Simulation summary

With HSE06, we obtain for Rh3SbTe [Pmc21] a calculated band gap of 0.00 eV.

Calculations on Mg6PtSn2 [Immm] with r2SCAN yield a 11 component of the elastic stiffness tensor in Voigt notation of 95.7 GPa, a 12 component of the elastic stiffness tensor in Voigt notation of 28.5 GPa, a 13 component of the elastic stiffness tensor in Voigt notation of 32.0 GPa, a 22 component of the elastic stiffness tensor in Voigt notation of 79.2 GPa, a 23 component of the elastic stiffness tensor in Voigt notation of 45.0 GPa and a 33 component of the elastic stiffness tensor in Voigt notation of 69.9 GPa.

With r²SCAN+rVV10, we obtain for GeH3SBr3 [Pc] a formation energy relative to the convex hull of 18 meV/atom, a cohesion energy of 2.69 eV/atom and a calculated density of 3.28 g/cm³.

With r2SCAN, we obtain for Ca2Pt4InGe3 [P-4m2] a formation enthalpy of -0.82 eV/atom.

With r2SCAN, we obtain for Gd3Pd2 [P21/c] a 11 component of the elastic stiffness tensor in Voigt notation of 85.8 GPa, a 12 component of the elastic stiffness tensor in Voigt notation of 59.8 GPa, a 13 component of the elastic stiffness tensor in Voigt notation of 61.9 GPa, a 22 component of the elastic stiffness tensor in Voigt notation of 85.2 GPa, a 23 component of the elastic stiffness tensor in Voigt notation of 71.0 GPa and a 33 component of the elastic stiffness tensor in Voigt notation of 101 GPa.

With r²SCAN+rVV10, we obtain for Cs2IrO2Cl4 [I4/mmm] an effective valence band density of states (300 K) of 9.3e+20 per cm³, a splitting between the top valence band and the next same-spin band of 0.96 eV and an E_VBM − E_VBM(opposite spin) of 0.95 eV.

Calculations on NbVCSe2 [P3m1] with r²SCAN+rVV10 yield a 11 component of the elastic stiffness tensor in Voigt notation of 256 GPa, a 12 component of the elastic stiffness tensor in Voigt notation of 52.1 GPa, a 13 component of the elastic stiffness tensor in Voigt notation of 20.5 GPa, a 33 component of the elastic stiffness tensor in Voigt notation of 68.1 GPa, a 44 component of the elastic stiffness tensor in Voigt notation of 19.9 GPa and a 14 component of the elastic stiffness tensor in Voigt notation of 0.0 GPa.

Calculations on Y12Fe6Sn [Im-3] with r2SCAN yield a number of interstitial electrons per formula unit of 0.79.